Simulation summary

formula; symmetry; case; method; result
TaNbCrRu; P4mm; -; LDA; "density of states within about 0.2 eV of the Fermi level 0.454 states/eV per atom; mean Fermi velocity 3.566 10⁵ m/s"
MgCuAl; I4mm; at the lattice parameters of MgZnAl; MS-B86bl; density of states within about 0.2 eV of the Fermi level 0.345 states/eV per atom